Calculated properties

Q: What does RPBE//rev-vdW-DF2 give for the CH2CO/Ru(0001) adsorption system (remark: the same calculation in rev-vdW-DF2 missed its lab check on binding energies)?
A: The harmonic free energy of adsorption at 10 Pa (200 °C) is 0.24 eV, the harmonic free energy of adsorption at 10 Pa (300 °C) is 0.51 eV and the harmonic free energy of adsorption at 10 Pa (400 °C) is 0.78 eV.

Task: estimate the rev-vdW-DF2 result for SiCl4 adsorbate on CoSi2(111), Si-terminated (remark: this method missed its lab check on binding energies).
Answer: harmonic free energy of adsorption at 10 Pa (200 °C) 0.77 eV, harmonic free energy of adsorption at 10 Pa (300 °C) 1.00 eV and harmonic free energy of adsorption at 10 Pa (400 °C) 1.23 eV

Q: What does rev-vdW-DF2 give for the CH3C(CH3)O/Co(0001) adsorption system (remark: this method missed its lab check on binding energies)?
A: The harmonic free energy of adsorption at 10 Pa (200 °C) is 0.47 eV, the harmonic free energy of adsorption at 10 Pa (300 °C) is 0.75 eV and the harmonic free energy of adsorption at 10 Pa (400 °C) is 1.03 eV.

Task: estimate the rev-vdW-DF2 result for PhMe adsorbed on Mo(110) (remark: this method missed its lab check on binding energies).
Answer: harmonic free energy of adsorption at 10 Pa (200 °C) -1.22 eV, harmonic free energy of adsorption at 10 Pa (300 °C) -0.93 eV and harmonic free energy of adsorption at 10 Pa (400 °C) -0.64 eV

Q: What does r²SCAN+rVV10//rev-vdW-DF2 give for CH3CH(CH3)OH adsorbed on Si-terminated C49-TiSi2(021) (axes a < c < b) (remark: the same calculation in rev-vdW-DF2 missed its lab check on binding energies)?
A: The harmonic free energy of adsorption at 10 Pa (200 °C) is 0.52 eV, the harmonic free energy of adsorption at 10 Pa (300 °C) is 0.76 eV and the harmonic free energy of adsorption at 10 Pa (400 °C) is 1.01 eV.

Task: estimate the rev-vdW-DF2 result for SiCl3CH3 adsorbate on Mo3Si(110), Si-terminated (remark: this method missed its lab check on binding energies).
Answer: harmonic free energy of adsorption at 10 Pa (200 °C) 0.73 eV, harmonic free energy of adsorption at 10 Pa (300 °C) 0.97 eV and harmonic free energy of adsorption at 10 Pa (400 °C) 1.21 eV

Q: What does optB88-vdW//rev-vdW-DF2 give for Rh(hfac)(CO)2 adsorbed on Rh(111) (hfac: hexafluoroacetylacetonate) (remark: the same calculation in rev-vdW-DF2 missed its lab check on binding energies)?
A: The harmonic free energy of adsorption at 10 Pa (200 °C) is -1.93 eV, the harmonic free energy of adsorption at 10 Pa (300 °C) is -1.61 eV and the harmonic free energy of adsorption at 10 Pa (400 °C) is -1.29 eV.

Q: What does r²SCAN+rVV10//rev-vdW-DF2 give for H2O on the Al/Rh-terminated (110) surface of RhAl (remark: the same calculation in rev-vdW-DF2 missed its lab check on binding energies)?
A: The harmonic free energy of adsorption at 10 Pa (200 °C) is 0.48 eV, the harmonic free energy of adsorption at 10 Pa (300 °C) is 0.69 eV and the harmonic free energy of adsorption at 10 Pa (400 °C) is 0.90 eV.